First-principles data

Calculations on mercurous tungstate (space group C2/c, no. 15) with DFT-LDA yield a formation energy from the elements of -1.59 eV atom⁻¹. Experimentally, Hg2WO4 (phase not stated) has a formation enthalpy of -958 kJ/mol (298 K).
With MS0, we obtain for barium hexafluorosilicate (space group R-3m, no. 166) (uniaxial strain ε = +2% along [0001]) a strain energy of 1.258 meV atom⁻¹ and a uniaxial stress (tension positive) of 2.015 GPa.